Computed values

[PET-OMat-S (machine-learned potential)] N1 Sn1 Zr2 in #160: K_0 = 138 GPa
[PBEsol] Na4GaBr5 in I4/m: ε_s = 11